Simulation summary

At the r2SCAN level, a Ga atom (with a share of the trapped electrons; neighbours O at 1.93, 1.93, 2.00 and 2.27 Å; nearest metal Ga at 2.56 Å; 1.59 Å from the defect) at an O vacancy (charge 0; the missing O was bonded to 1 In, 2 Ga and 1 Zn; nearest metals Ga at 1.6 Å, Ga at 1.6 Å, In at 2.2 Å, Zn at 2.4 Å and In at 3.7 Å) in a-In–Ga–Zn–O with cation ratio In:Ga:Zn = 2:1:1 (remark: a learned potential made the glass) shows a sphere-projected s population difference for the same atom (defective minus defect-free) of 0.07.
According to r2SCAN, an In atom (with a share of the trapped electrons; neighbours O at 2.12, 2.15, 2.18, 2.22 and 2.61 Å; nearest metal Ga at 2.61 Å; 3.73 Å from the defect) at interstitial H (charge -1; as a hydroxyl; nearest metals Ga at 2.3 Å, In at 2.4 Å, Ga at 2.6 Å, In at 2.6 Å and In at 3.4 Å) in a-InGaO (In:Ga = 3:1) (remark: a learned potential made the glass; it may ionize in a larger cell; metals trap two of the electrons, and in HSE06 such forms are almost never as stable as charge +1) has a sphere-projected s population difference for the same atom (defective minus defect-free) of 0.11.
At the r2SCAN level, a Ga atom (with a share of the trapped electrons; neighbours O at 1.85, 1.97 and 2.00 Å; nearest metal Zn at 2.40 Å; 1.68 Å from the defect) at an O vacancy (charge 0; the missing O was bonded to 2 Ga and 1 Zn; nearest metals Zn at 1.4 Å, Ga at 1.7 Å, Ga at 3.0 Å, Ga at 3.1 Å and Ga at 3.4 Å) in amorphous Ga-Zn oxide (Ga:Zn = 1:1) (remark: a learned potential made the glass) shows a sphere-projected s population difference for the same atom (defective minus defect-free) of 0.14.
At the r2SCAN level, a Zn atom (with a share of the trapped electrons; neighbours O at 1.97, 2.03 and 2.11 Å; nearest metal In at 2.71 Å; 2.46 Å from the defect) at an O vacancy holding one H (charge -1; as H on metal; the missing O was bonded to 1 Ga and 3 Zn; nearest metals Zn at 1.7 Å, Ga at 2.1 Å, Zn at 2.5 Å, Zn at 2.8 Å and In at 2.8 Å) in a-In–Ga–Zn–O with cation ratio In:Ga:Zn = 2:1:2 (remark: a learned potential made the glass; it may ionize in a larger cell; metals trap two of the electrons, and in HSE06 such forms are almost never as stable as charge +1) shows a sphere-projected s population difference for the same atom (defective minus defect-free) of 0.06.
At the r2SCAN level, a Ga atom (with a share of the trapped electrons; neighbours O at 1.89, 1.95 and 2.01 Å; nearest metal In at 2.78 Å; 1.53 Å from the defect) at an O vacancy (charge 0; the missing O was bonded to 3 Ga; nearest metals Ga at 1.5 Å, In at 2.2 Å, Ga at 2.8 Å, Ga at 2.9 Å and Ga at 3.4 Å) in a-InGaO (In:Ga = 1:2) (remark: a learned potential made the glass) shows a sphere-projected s population difference for the same atom (defective minus defect-free) of 0.11.
According to r2SCAN, an In atom (with a share of the trapped electrons; neighbours O at 2.14, 2.20 and 2.21 Å; nearest metal Zn at 2.57 Å; 1.72 Å from the defect) at an O vacancy holding one H (charge -1; as H on metal; the missing O was bonded to 1 In, 1 Ga and 2 Zn; nearest metals In at 1.7 Å, Zn at 2.1 Å, Zn at 2.2 Å, Ga at 2.6 Å and Ga at 3.5 Å) in amorphous In-Ga-Zn oxide (In:Ga:Zn = 1:1:2) (remark: a learned potential made the glass; metals trap two of the electrons, and in HSE06 such forms are almost never as stable as charge +1) has a sphere-projected s population difference for the same atom (defective minus defect-free) of 0.22.
At the r2SCAN level, an In atom (with a share of the trapped electrons; neighbours O at 2.12, 2.15, 2.16, 2.22 and 2.52 Å; nearest metal Zn at 2.94 Å; 4.73 Å from the defect) at interstitial H (charge -1; as a hydroxyl; nearest metals In at 2.6 Å, In at 2.6 Å, In at 2.6 Å, Ga at 2.7 Å and Zn at 2.9 Å) in a-In–Ga–Zn–O with cation ratio In:Ga:Zn = 5:1:6 (remark: a learned potential made the glass; it may ionize in a larger cell; metals trap two of the electrons, and in HSE06 such forms are almost never as stable as charge +1; includes a lasting rearrangement of the glass) shows a sphere-projected s population difference for the same atom (defective minus defect-free) of 0.06.
At the r2SCAN level, a Zn atom (with a share of the trapped electrons; neighbours O at 1.96, 1.99 and 2.07 Å; nearest metal Zn at 2.43 Å; 3.03 Å from the defect) at interstitial H (charge -1; as a hydroxyl; nearest metals Zn at 2.2 Å, Zn at 2.4 Å, Zn at 2.4 Å, Zn at 2.4 Å and Zn at 2.8 Å) in amorphous Ga-Zn oxide (Ga:Zn = 1:5) (remark: a learned potential made the glass; it may ionize in a larger cell; metals trap two of the electrons, and in HSE06 such forms are almost never as stable as charge +1; includes a lasting rearrangement of the glass) shows a sphere-projected s population difference for the same atom (defective minus defect-free) of 0.08.
At the r2SCAN level, an In atom (with a share of the trapped electrons; neighbours O at 2.19, 2.22, 2.32 and 2.33 Å; nearest metal Ga at 2.78 Å; 2.63 Å from the defect) at interstitial H (charge -1; as a hydroxyl; nearest metals Ga at 2.4 Å, In at 2.6 Å, Ga at 2.7 Å, Ga at 2.9 Å and Ga at 2.9 Å) in a-InGaO (In:Ga = 1:5) (remark: a learned potential made the glass; metals trap two of the electrons, and in HSE06 such forms are almost never as stable as charge +1) shows a sphere-projected s population difference for the same atom (defective minus defect-free) of 0.20.
At the r2SCAN level, an In atom (with a share of the trapped electrons; neighbours O at 2.13, 2.17 and 2.35 Å; nearest metal Zn at 2.64 Å; 2.64 Å from the defect) at interstitial H (charge -1; as a hydroxyl; nearest metals Zn at 2.2 Å, Zn at 2.3 Å, Zn at 2.4 Å, Zn at 2.4 Å and Zn at 2.5 Å) in a-InZnO (In:Zn = 1:5) (remark: a learned potential made the glass; metals trap two of the electrons, and in HSE06 such forms are almost never as stable as charge +1; includes a lasting rearrangement of the glass) shows a sphere-projected s population difference for the same atom (defective minus defect-free) of 0.24.
At the r2SCAN level, a Ga atom (with a share of the trapped electrons; neighbours O at 1.83, 2.02 and 2.05 Å; nearest metal Zn at 2.37 Å; 1.56 Å from the defect) at an O vacancy holding one H (charge -1; as H on metal; the missing O was bonded to 2 Ga and 1 Zn; nearest metals Ga at 1.6 Å, Zn at 1.7 Å, Ga at 1.9 Å, Ga at 2.9 Å and Zn at 3.4 Å) in a-In–Ga–Zn–O with cation ratio In:Ga:Zn = 1:3:2 (remark: a learned potential made the glass; it may ionize in a larger cell; metals trap two of the electrons, and in HSE06 such forms are almost never as stable as charge +1) shows a sphere-projected s population difference for the same atom (defective minus defect-free) of 0.16.
According to r2SCAN, an In atom (with a share of the trapped electrons; neighbours O at 2.12, 2.16 and 2.25 Å; nearest metal Zn at 2.80 Å; 1.58 Å from the defect) at an O vacancy with one H 2.2 Å away (charge -1; as H on metal; the missing O was bonded to 2 In and 1 Zn; the metals nearest to the vacant site are In at 1.6 Å, Zn at 1.7 Å, In at 2.4 Å, Ga at 3.3 Å and In at 3.5 Å) in a-In–Ga–Zn–O with cation ratio In:Ga:Zn = 3:1:1 (remark: a learned potential made the glass; it may ionize in a larger cell; metals trap two of the electrons, and in HSE06 such forms are almost never as stable as charge +1) has a sphere-projected s population difference for the same atom (defective minus defect-free) of 0.20.
According to r2SCAN, an In atom (with a share of the trapped electrons; neighbours O at 2.09, 2.27, 2.30 and 2.61 Å; nearest metal In at 2.80 Å; 1.85 Å from the defect) at an O vacancy (charge 0; the missing O was bonded to 3 In; nearest metals In at 1.9 Å, In at 2.0 Å, In at 2.3 Å, In at 2.5 Å and In at 3.4 Å) in In2O3 in the amorphous phase (remark: a learned potential made the glass; it may ionize in a larger cell; includes a lasting rearrangement of the glass) has a sphere-projected s population difference for the same atom (defective minus defect-free) of 0.17.
According to r2SCAN, an In atom (with a share of the trapped electrons; neighbours O at 2.15, 2.25, 2.37 and 2.55 Å; nearest metal In at 3.16 Å; 2.63 Å from the defect) at interstitial H (charge -1; as a hydroxyl; nearest metals In at 2.6 Å, Ga at 2.6 Å, In at 2.6 Å, In at 2.6 Å and Ga at 2.9 Å) in a-In–Ga–Zn–O with cation ratio In:Ga:Zn = 3:2:1 (remark: a learned potential made the glass; it may ionize in a larger cell; metals trap two of the electrons, and in HSE06 such forms are almost never as stable as charge +1) has a sphere-projected s population difference for the same atom (defective minus defect-free) of 0.21.